Calculated properties

Task: estimate the HSE06 hybrid DFT result for a K atom occupying an In lattice site in Ga1 In1 O4 Zn1 in No. 160 (chemical potentials referenced to the elemental phases) (remark: not checked against measurements).
Answer: energy of defect formation with the Fermi level at the gap centre 4.71 eV, ground-state defect charge for E$_F$ − E$_V$ = E$_g$/2 -2 e, defect formation energy ΔH$_D$,q (q = 0, E$_F$ = E$_V$) 6.54 eV, defect formation energy ΔH$_D$,q (q = -1, E$_F$ = E$_V$) 6.76 eV and defect formation energy ΔH$_D$,q (q = -2, E$_F$ = E$_V$) 7.75 eV

Task: estimate the BEEF-vdW on rev-vdW-DF2 geometries result for an ordered monolayer of the sulfonic acid C4H10O3S (R-SO3H → RSO3* + ½ H2, R = butyl) on clean Ru(0001) single-crystal surface (2-molecule cell, 4.54 molecules/nm²) (remark: this kind of calculation missed its lab check; such changes were mostly too negative).
Answer: ΔWF upon coating -2.83 eV